Simulation summary

[rev-vdW-DF2//r2SCAN+rVV10] amorphous ZrF4, reaction ZrBr* + F* + SiBr4(g) → ZrBr2* + SiFBr3(g) at a top Zr atom (originally bonded to 6 F), 1.39 nm² cell (remark: not checked against measurements; one site of one small amorphous model): reaction energy of the ligand's uptake = 0.15 eV
[r²SCAN] copper dialuminide (CuAl2) in I4/mcm, #140, (110) face, C16 structure, 16.9 Å slab, relaxed in the 1×1 cell, cut between atomic planes 1.35 Å apart, with 1 Al per cell outermost on one side and 2 Al per cell on the other, on the side cut with 1 Al per cell outermost, for the Cu atom 0.48 Å below the outermost atom: outward displacement from the bulk site = -0.06 Å, lateral displacement from the bulk site = 0.00 Å, Bader charge = -1.55 e, shortest Cu-Cu distance = 2.403 Å
[RPBE//rev-vdW-DF2] SiH3I adsorbed on the Co/Si termination of CoSi2(110) (remark: the same calculation in rev-vdW-DF2 missed its lab check): adsorption energy (negative if bound) = -0.54 eV, formation energy (against SiH4(g), HI(g) and H2(g)) = -1.16 eV
[r2SCAN with semicore states] amorphous Ga-Zn oxide (Ga:Zn = 1:5), Zn atom (bonded to 4 O at 1.98 to 2.12 Å), defect-free, quenched sample 3 (remark: such values missed their lab check; a learned potential made the glass): quadrupole coupling C_Q of ⁶⁷Zn = -23.2 MHz